bixbyite Dy2O3, Au_i by r2SCAN with HSE06 band edges (remark: a lower state may be missing; spin-orbit coupling matters here, and is left out; less sure for a partly filled d or f shell; the carriers may be the host's own; an unsure finite-size correction; a charge may not be stable; the host's gap may be too narrow) -> transition level ε(+4/+3) measured from the VBM 0.33 eV, transition level ε(+4/+3) measured down from the CBM 5.12 eV